We ran r2SCAN (VASP, relaxed) on the Si atom jump along Si(1+)–O–Si(4+) (across 8, θ(Si–O–Si) = 135°) in Si(110)/SiO$_2$ interface model A at a strain of -0.1% and found that its formation energy relative to the atom in crystalline Si is 2.72 eV and its migration barrier is 1.91 eV.